Computed values

BaMgO2 in P4/mmm, No. 123 | r2SCAN | K0 93 GPa